Computed values

Au5Cu [P4/mmm] by PBEsol+SOC => DOS near EF (about ±0.2 eV) 0.332 states/eV per atom
SrRuGe3 [I4mm] by GGA-PBEsol => DOS near EF (about ±0.2 eV) 0.551 states/eV per atom, direction-averaged ωp 4.000 eV, Drude plasma frequency for light polarized in the basal plane 4.112 eV, ħω_p,c 3.765 eV, ρ × λ (directional average) 15.75 10⁻¹⁶ Ω m², ab-plane ρ × λ 14.81 10⁻¹⁶ Ω m²
CoAu2AgIn [P3m1] by DFT-LDA => DOS near EF (about ±0.2 eV) 0.992 states/eV per atom, spin polarization P close to the Fermi level -56.42 %, highest spin moment of any atom 1.331 μB
TiTaAl4 [Amm2] by GGA-PBEsol => DOS near EF (about ±0.2 eV) 0.424 states/eV per atom, Hill shear modulus 86.17 GPa, Young's modulus E in the Hill approximation 211.7 GPa, direction-averaged ωp 4.445 eV, ρ × λ (directional average) 13.70 10⁻¹⁶ Ω m², Poisson's ratio (Hill) 0.228
La2Zn2Al4SiGe [Amm2] by r²SCAN => DOS near EF (about ±0.2 eV) 0.494 states/eV per atom
Ca2La2Rh [P4/mmm] by GGA-PBEsol => DOS near EF (about ±0.2 eV) 0.989 states/eV per atom, Hill shear modulus 17.71 GPa, Young's modulus E in the Hill approximation 45.84 GPa, elastic stiffness c11 77.11 GPa, elastic stiffness c12 24.41 GPa, elastic stiffness c13 19.52 GPa
MnVF6 [R-3] by GGA-PBEsol => DOS near EF (about ±0.2 eV) 0.840 states/eV per atom, spin polarization P close to the Fermi level 100 %, Hill shear modulus 25.68 GPa, Young's modulus E in the Hill approximation 54.99 GPa, elastic stiffness c11 46.91 GPa, elastic stiffness c12 -11.66 GPa
TaPd [P4/mmm] by HSE => DOS near EF (about ±0.2 eV) 0.533 states/eV per atom, average Fermi velocity 7.557 10⁵ m/s
MnP-type nickel monosilicide [Pnma], +2% biaxial strain in the (100) plane, other dimensions held by GGA-PBEsol (remark: doubtful) => DOS near EF (about ±0.2 eV) 0.259 states/eV per atom
LaZn [Pm-3m], on the lattice of LuZn by PBEsol+SOC => DOS near EF (about ±0.2 eV) 0.836 states/eV per atom, average Fermi velocity 5.691 10⁵ m/s
MoNi2Al [P4/mmm] by DFT-LDA => DOS near EF (about ±0.2 eV) 0.805 states/eV per atom, average Fermi velocity 3.655 10⁵ m/s
CdGaBiSe [R3m] by DFT-LDA => DOS near EF (about ±0.2 eV) 0.027 states/eV per atom, Hill shear modulus 21.65 GPa, Young's modulus E in the Hill approximation 56.82 GPa, elastic stiffness c11 84.25 GPa, elastic stiffness c12 35.36 GPa, elastic stiffness c13 29.90 GPa
PdAlO2 [P63/mmc], on the lattice of PdGaO2 by HSE => DOS near EF (about ±0.2 eV) 0.085 states/eV per atom
Ag3AsSe4 [P-43m], -1.6% biaxial strain in the (111) plane by r²SCAN+D3(BJ) => DOS near EF (about ±0.2 eV) 0.358 states/eV per atom
CaNiCu2 [R3m] by GGA-PBEsol => DOS near EF (about ±0.2 eV) 0.449 states/eV per atom, average Fermi velocity 5.580 10⁵ m/s, Hill shear modulus 33.45 GPa, Young's modulus E in the Hill approximation 86.80 GPa, elastic stiffness c11 183.8 GPa, elastic stiffness c12 66.20 GPa
ReAg8 [I4/mmm] by r²SCAN+rVV10 => DOS near EF (about ±0.2 eV) 0.439 states/eV per atom, spin polarization P close to the Fermi level -42.58 %, highest spin moment of any atom 2.546 μB
TiAl (titanium aluminide) [P21/m] by HSE => DOS near EF (about ±0.2 eV) 0.566 states/eV per atom
MoAs2 [C2/m], +4.5% uniaxial strain along [001] by GGA-PBEsol => DOS near EF (about ±0.2 eV) 0.297 states/eV per atom, strain energy 22.18 meV per atom, uniaxial stress σ (positive in tension) 9.708 GPa
Al4PN2Sb [Pm] by vdW-DF3-opt1 => DOS near EF (about ±0.2 eV) 0.141 states/eV per atom
Hf2V3Co [R-3m], +2% uniaxial strain along [11-20], other dimensions held by AM05 => DOS near EF (about ±0.2 eV) 0.833 states/eV per atom
BaMgAl [I4/mmm], +2% uniaxial strain along [110] by GGA-PBEsol => DOS near EF (about ±0.2 eV) 0.706 states/eV per atom, strain energy 1.696 meV per atom, uniaxial stress σ (positive in tension) 0.854 GPa
HfInSeS [R3m] by GGA-PBEsol => DOS near EF (about ±0.2 eV) 0.421 states/eV per atom, average Fermi velocity 5.051 10⁵ m/s
SrCaAuGa [R3m], on the lattice of SrCaRhGa by r²SCAN => DOS near EF (about ±0.2 eV) 0.799 states/eV per atom, average Fermi velocity 3.831 10⁵ m/s, direction-averaged ωp 4.055 eV, Drude plasma frequency for light polarized in the basal plane 4.546 eV, ħω_p,c 2.830 eV, ρ × λ (directional average) 16.93 10⁻¹⁶ Ω m²
Ta2WCO2 [Amm2] by SCAN => DOS near EF (about ±0.2 eV) 0.494 states/eV per atom
TiAu4 [I4/m], +1.5% uniaxial strain along [100], other dimensions held by r²SCAN-L => DOS near EF (about ±0.2 eV) 0.737 states/eV per atom, strain energy 1.931 meV per atom, uniaxial stress σ (positive in tension) 2.539 GPa
Sr2PtZn [P4/mmm] by rSCAN => DOS near EF (about ±0.2 eV) 0.542 states/eV per atom, total energy with respect to the R3m structure 166.6 meV per atom
TaIr2Cu [I4/mmm] by r²SCAN+SOC => DOS near EF (about ±0.2 eV) 0.522 states/eV per atom, average Fermi velocity 5.015 10⁵ m/s
In3GaN2As2 [Cmm2] by GGA-PBEsol => DOS near EF (about ±0.2 eV) 0.182 states/eV per atom, Hill shear modulus 30.65 GPa, Young's modulus E in the Hill approximation 82.35 GPa, Poisson's ratio (Hill) 0.343, hardness (Vickers, empirical estimate) 4.628 GPa, polycrystalline longitudinal sound velocity 4.551 km/s
Sc2HfInC [P4/mmm] by OFR2 => DOS near EF (about ±0.2 eV) 0.404 states/eV per atom
Ti2CuAg3 [P-6m2], +1.5% biaxial strain in the (11-20) plane by GGA-PBEsol => DOS near EF (about ±0.2 eV) 0.764 states/eV per atom, strain energy 4.640 meV per atom, avg. in-plane stress (+ = tension) 3.025 GPa
Al3BP3Sb [P3m1], at 2 GPa by r²SCAN => DOS near EF (about ±0.2 eV) 0.133 states/eV per atom
ScLu3Zr2 [P-62m] by GGA-PBEsol => DOS near EF (about ±0.2 eV) 1.464 states/eV per atom, Hill shear modulus 39.51 GPa, Young's modulus E in the Hill approximation 98.85 GPa, elastic stiffness c11 121.1 GPa, elastic stiffness c12 35.82 GPa, elastic stiffness c13 38.78 GPa